First-principles data

compound & method & remark & shortest interfacial Mo–N bond, adsorbate Mo to surface N [Å] & shortest bond between an Mo atom of the adsorbate and an Mo atom of the surface [Å] & shortest interfacial Br–Mo bond, adsorbate Br to surface Mo [Å] & shortest interfacial N–Mo bond, adsorbate N to surface Mo [Å] & longest molybdenum-bromine bond length in the adsorbate [Å] & Mo–N bond distance in the adsorbate [Å] \\
\hline
Mo2N(001) slab (β phase, Mo/N termination) with Mo(NH2)Br2 adsorbed & rev-vdW-DF2 & some starts fell apart, so it may be short-lived & 2.10 & 2.21 & 2.72 & 2.15 & 2.93 & 2.15 \\